{"formula": "Fe-Co-Ni-Pd compound Fe4Co2NiPd", "sg": "#51", "xc": "PET-OMat-S (machine-learned potential)", "remark": "doubtful: it relaxed to a cell whose proportions differ from the given one's by over 8%", "bulk modulus B_0 [GPa]": 172}
{"formula": "In3GaAl2N6 (indium gallium aluminum nitride)", "sg": "#156", "case": "neutral Al_{In} defect (site 3 of 3), 36-atom cell", "xc": "DFT-PBEsol", "mean outward NN displacement Δr around the defect [Å]": -0.209, "maximum host-atom displacement [Å]": 0.257}
{"formula": "anatase (TiO2)", "case": "(110) slab, 4.0 Å film", "xc": "PBE+U", "calculated direct band gap [eV]": 2.538, "experiment": "bulk TiO2 (anatase, I41/amd): smallest direct gap 3.5 eV"}
{"formula": "Cs2NF", "case": "(100) film, about 7 Å thick (on the ordered crystal's own axes)", "xc": "PW91", "ionisation energy [eV]": 4.1}
{"formula": "Ni-Cu-Al compound NiCuAl", "sg": "#44", "case": "neutral V_{Al} defect, 27-atom cell", "xc": "DFT-PBE", "mean outward NN displacement Δr around the defect [Å]": -0.042, "maximum host-atom displacement [Å]": 0.258}
{"formula": "NbSSe", "case": "P_{Se} defect in a sheet, 14.3% P", "xc": "DFT-r2SCAN", "mean dopant-site bond length (CN = 3) [Å]": 2.452}
{"formula": "In3P2Sb", "sg": "#44", "case": "(100) slab, 8.7 Å film", "xc": "DFT-PBEsol", "conduction band minimum below the vacuum level [eV]": 4.0}
{"formula": "In3Sb2As", "sg": "#4", "case": "neutral V_{Sb} defect (site 2 of 2), 24-atom cell", "xc": "DFT-PBE", "mean outward NN displacement Δr around the defect [Å]": -0.058, "maximum host-atom displacement [Å]": 0.787}